DFT results

## Ca3YTe4 in Cmmm
r²SCAN+rVV10 results
remark: 100% if the elements aren't told apart
percentage area of the main crystallographic form in the equilibrium habit: 68 %

## Fe₂Ni₃ in C2/m, monoclinic
r²SCAN results
remark: 55% if the elements aren't told apart
percentage area of the main crystallographic form in the equilibrium habit: 32 %